When scheelite-type strontium tungstate (shear strain of +3% between the [001] and [100] directions) is calculated with vdW-DF, the energy relative to the unstrained structure is 1.411 meV atom⁻¹ and the τ is 0.960 GPa.
We ran r2SCAN+D3(BJ) on Sn₂PtS₃Se₃ (space group P3m1) (-0.5% strain applied along the [1-100] axis) and found that its energy relative to the unstrained structure is 0.237 meV atom⁻¹ and its uniaxial stress σ (positive in tension) is -0.625 GPa.
We ran vdW-DF2 on Cd₂SeTe (space group P3m1) (shear strain of +4.5% between the [0001] and [11-20] directions) and found that its energy relative to the unstrained structure is 2.074 meV atom⁻¹ and its τ is 0.414 GPa.
We ran r²SCAN on Mg4NiPtS8 (space group C2/m) (+1.6% uniaxial strain along [100]) and found that its energy relative to the unstrained structure is 1.170 meV atom⁻¹ and its uniaxial stress σ (positive in tension) is 1.271 GPa.
We ran r²SCAN on GaAl3P2Sb2 (space group Cm) (+3% biaxial strain in the (001) plane) and found that its energy relative to the unstrained structure is 17.19 meV atom⁻¹ and its half-trace of the in-plane stress tensor (compression negative) is 3.612 GPa.
When HoSCl (space group Pmmn) (-0.75% strain applied along the [001] axis) is calculated with SevenNet-0+D3(BJ) (machine-learned potential), the energy relative to the unstrained structure is 0.114 meV atom⁻¹ and the uniaxial stress σ (positive in tension) is -0.200 GPa.
We ran MS2 on Ga₃AlP₂As₂ (space group Fmm2) (biaxial ε_∥ = +1%, (100) plane) and found that its energy relative to the unstrained structure is 2.352 meV atom⁻¹ and its half-trace of the in-plane stress tensor (compression negative) is 1.728 GPa.
We ran rev-vdW-DF2 on SnGeSSe₃ (space group P2₁/m) (+4.5% equibiaxial strain in (100), other strain components zero) and found that its energy relative to the unstrained structure is 37.70 meV atom⁻¹ and its half-trace of the in-plane stress tensor (compression negative) is 5.053 GPa.
We ran PET-MAD-S 1.6 (machine-learned potential) on CoSn₄ (space group P4/nbm) (+1% equibiaxial strain in (001), other strain components zero) and found that its energy relative to the unstrained structure is 2.544 meV atom⁻¹ and its half-trace of the in-plane stress tensor (compression negative) is 1.755 GPa.
When Pb₂ZrSnO₆ (space group Pmm2) (biaxial ε_∥ = +2%, (001) plane) is calculated with SevenNet-l3i5+D3(BJ) (machine-learned potential), the energy relative to the unstrained structure is 8.820 meV atom⁻¹ and the half-trace of the in-plane stress tensor (compression negative) is 4.784 GPa.
When PrNi₅ (space group P6/mmm) (biaxial ε_∥ = +1.6%, (0001) plane) is calculated with CHGNet 0.3.0 (machine-learned potential), the energy relative to the unstrained structure is 4.036 meV atom⁻¹ and the half-trace of the in-plane stress tensor (compression negative) is 2.892 GPa.
When AgInGa₅ (space group P4/mmm) (biaxial ε_∥ = -2.4%, (110) plane) is calculated with PET-OMat-S (machine-learned potential) (remark: doubtful: it relaxed to a cell whose proportions differ from the given one's by over 8%), the energy relative to the unstrained structure is 2.978 meV atom⁻¹ and the half-trace of the in-plane stress tensor (compression negative) is -0.756 GPa.
When In2GaAlSb2As2 (space group Cm) (-0.8% uniaxial strain along [001]) is calculated with PET-OMat-S+D3(BJ) (machine-learned potential), the energy relative to the unstrained structure is 0.422 meV atom⁻¹ and the uniaxial stress σ (positive in tension) is -0.573 GPa.
We ran PBEsol on WTeO6 (space group P6/mmm) (-1.2% biaxial strain in the (11-20) plane) and found that its energy relative to the unstrained structure is 6.616 meV atom⁻¹ and its half-trace of the in-plane stress tensor (compression negative) is -5.739 GPa.
We ran PET-OMat-S (machine-learned potential) on TiNb2Mn3 (space group P4/mmm) (+1.2% uniaxial strain along [001]) and found that its energy relative to the unstrained structure is 1.840 meV atom⁻¹ and its uniaxial stress σ (positive in tension) is 3.515 GPa.
When CZGSe (Cu₂ZnGeSe₄) (space group Pmn2₁) (+1.6% equibiaxial strain in (100), other strain components zero) is calculated with PET-OMAD-S (machine-learned potential), the energy relative to the unstrained structure is 5.033 meV atom⁻¹ and the half-trace of the in-plane stress tensor (compression negative) is 2.291 GPa.
We ran MACE-MPA-0 (machine-learned potential) on LiIr₂AgO₆ (space group R3) (-1% strain applied along the [11-20] axis) and found that its energy relative to the unstrained structure is 0.456 meV atom⁻¹ and its uniaxial stress σ (positive in tension) is -1.323 GPa.
When WRu₃ (space group Imm2) (-3% strain applied along the [001] axis) is calculated with PET-OMAD-S (machine-learned potential), the energy relative to the unstrained structure is 15.04 meV atom⁻¹ and the uniaxial stress σ (positive in tension) is -12.01 GPa.
We ran MACE-MPA-0 (machine-learned potential) on CuZn2P2O8 (space group P-1) (-3.6% biaxial strain in the (100) plane) and found that its energy relative to the unstrained structure is 12.73 meV atom⁻¹ and its half-trace of the in-plane stress tensor (compression negative) is -5.156 GPa.
When hafnia (HfO₂) (space group Pbcn) (+0.75% strain applied along the [001] axis) is calculated with r²SCAN, the energy relative to the unstrained structure is 0.455 meV atom⁻¹ and the uniaxial stress σ (positive in tension) is 1.755 GPa.
When CSi₅ (space group R32) (biaxial ε_∥ = +0.5%, (0001) plane) is calculated with Tersoff (force field), the energy relative to the unstrained structure is 0.728 meV atom⁻¹ and the half-trace of the in-plane stress tensor (compression negative) is 1.464 GPa.
We ran PET-OMat-S (machine-learned potential) on rhombohedral potassium niobium oxide (space group R3m) (+2% equibiaxial strain in (10-10), other strain components zero) and found that its energy relative to the unstrained structure is 7.146 meV atom⁻¹ and its half-trace of the in-plane stress tensor (compression negative) is 3.824 GPa.
When In₂Al₂BP₅ (space group Cm) (+2.4% equibiaxial strain in (010), other strain components zero) is calculated with r²SCAN, the energy relative to the unstrained structure is 15.44 meV atom⁻¹ and the half-trace of the in-plane stress tensor (compression negative) is 4.910 GPa.
We ran r2SCAN-L on CaAuSb (space group P63mc) (+2.4% biaxial strain in the (10-10) plane) and found that its energy relative to the unstrained structure is 5.667 meV atom⁻¹ and its half-trace of the in-plane stress tensor (compression negative) is 1.631 GPa.